CuAl2 (I4/mcm), free-standing 1.48 nm diameter [100] nanowire, 72 atoms per repeat, as Al48Cu24, 300 K, current along the wire
functional: r2SCAN meta-GGA
remark: not checked against measurements; partly reconstructed from the ideal cut; the k-mesh may miscount a channel
conductance in the ballistic limit (Fermi energy shifted by -0.2 eV): 11.0 G₀
conductance in the ballistic limit (Fermi energy shifted by -0.1 eV): 11.1 G₀
conductance in the ballistic limit (Fermi energy shifted by +0.1 eV): 11.8 G₀
conductance in the ballistic limit (Fermi energy shifted by +0.2 eV): 10.0 G₀

amorphous TiO2 film surface with an areal OH density of 4.1/nm², reaction [C4H9S]* + MoCl5 → Cl* + [C4H9S]MoCl4 at a full inhibitor layer of butanethiol (bound by BuSH + OH* → C4H9S* + H2O; 2.7 per nm²), lateral cell area: 1.46 nm²
functional: rev-vdW-DF2//r2SCAN+rVV10
remark: not checked against measurements; from a constrained structure, not a true saddle; one patch of a glass that a learned potential made; the products lie above the transition state
E_TS relative to the separated reactants: -1.32 eV